Computed values

With transition-state theory on HSE06-D3(BJ)//r2SCAN+rVV10 with a ωB97M-V cluster correction, we obtain for the reaction OH* + phenol → OPh* + H2O (surface group's replacement) on α-cristobalite SiO2(101) with 4.9 single silanols per nm² (1.63 nm² cell) (remark: not checked against measurements) a base-10 logarithm of the forward reaction rate (s⁻¹ per vacant site) for the gaseous reactant at 1 Torr and 200 °C of -6.4, a base-10 logarithm of the forward reaction rate (s⁻¹ per vacant site) for the gaseous reactant at 1 Torr and 300 °C of -5.3, a base-10 logarithm of the forward reaction rate (s⁻¹ per vacant site) for the gaseous reactant at 1 Torr and 400 °C of -4.5, a log10(kf/s⁻¹) at 100 °C starting from the adsorbed pre-reaction complex of -8.5, a log10(kf/s⁻¹) at 200 °C starting from the adsorbed pre-reaction complex of -4.1 and a log10(kf/s⁻¹) at 300 °C starting from the adsorbed pre-reaction complex of -1.3.